Within HSE06+D3, Bi₆SeS₅Te₃ (Cm, no. 8) is found to have a computed band-gap energy of 1.83 eV.
Within SOGGA, In₄S₂SeTe₃ (Imm2, no. 44) is found to have a computed band-gap energy of 0.00 eV.
CaMg₄Au₂ (P4₂/mnm, no. 136) was studied in HSE, where its computed band-gap energy equals 0.00 eV.
MgCdHg₂S₄ (I-42m, no. 121) was studied in r2SCAN0, where its computed band-gap energy equals 2.59 eV.
NbGeTe₄ (Cmc2₁, no. 36) was studied in PBEsol+DMFT, where its computed band-gap energy equals 0.00 eV.
Within HSE, the YSc₂N₃ (100) surface (Cmcm, no. 63) (11.4 Å film) is found to have a computed band-gap energy of 1.91 eV.
Within HSE, Fe₄AsPO₁₁ (P1, no. 1) (remark: not the ground state) is found to have a computed band-gap energy of 2.36 eV.
Within HISS, Sb2Se3 (P21/m) is found to have a computed band-gap energy of 0.71 eV. Experiment gives Sb2Se3 (Pnma) a band gap of 1.18 eV (298 K).
the CaMgCu (100) surface (P4/nmm, no. 129) (16.9 Å film) was studied in DFT-LDA, where its computed band-gap energy equals 0.00 eV.
the Y₃Co₂Sn₃ (010) surface (C2/m, no. 12) (10.8 Å film) was studied in HSE12s, where its computed band-gap energy equals 0.00 eV.
Within r2SCAN+D3(BJ), an ultrathin sheet of HfSSe (C2/m, no. 12) (3 layers) is found to have a computed band-gap energy of 1.00 eV.
A sheet of MgS2C2O6F6 (R-3) (2 layers) was studied in r2SCAN+D3(BJ), where its computed band-gap energy equals 7.76 eV.
CoNiB₂ (C2/m, no. 12) was studied in SG4, where its computed band-gap energy equals 0.00 eV.
A film with its surfaces parallel to the (100) planes of Zr₂PtSi₂Ge (about 8 Å thick (on the ordered crystal's own axes), with Ta for the outermost Ge) was studied in GGA-PBEsol, where its computed band-gap energy equals 0.00 eV.
Within PBEsol+DMFT, a film with its surfaces parallel to the (10-10) planes of Y₂Pt₄InAl (about 8 Å thick, with Ni for the outermost Pt) is found to have a computed band-gap energy of 0.00 eV.
The (101) surface of NbV4Mn5 (P4/mmm) (11.3 Å film) was studied in HSE, where its computed band-gap energy equals 0.00 eV.
the ScZrTe (001) surface (P4/nmm, no. 129) (7.9 Å film) was studied in GGA-PBEsol, where its computed band-gap energy equals 0.00 eV.
Within HISS, the ZrAu₂ (100) surface (I4/mmm, no. 139) (5.3 Å film) is found to have a computed band-gap energy of 0.00 eV.
Pd₂P (Cmc2₁, no. 36) was studied in AM05, where its computed band-gap energy equals 0.00 eV.
Ba2HgAsBi (Cmc21) was studied in DFT-LDA, where its computed band-gap energy equals 0.00 eV.
Within HSE, the CaBiO₂Cl (010) surface (P2₁/m, no. 11) (10.2 Å film) is found to have a computed band-gap energy of 4.22 eV.
DyNi2P2 (I4/mmm) was studied in HISS, where its computed band-gap energy equals 0.00 eV.
Within HISS, the Mg₃Zn₂In (110) surface (P4/mmm, no. 123) (6.9 Å film) is found to have a computed band-gap energy of 0.00 eV.
Ga₅Sb₃Se₃ (Pmm2, no. 25) was studied in AM05, where its computed band-gap energy equals 0.22 eV.